Simulation summary

formula & symmetry & functional & result \\
\hline
Cr$_3$Th$_4$N$_8$(1 0 1) surface & I4/mmm & PBEsol & surface energy per unit area 1.8 J/m^2 \\
NaCaBi & P4/nmm & r2SCAN & crystallographic density D$_x$ 4.89 g/cc; energy above the convex hull of competing phases 14 meV per atom; cohesive energy 2.64 eV per atom \\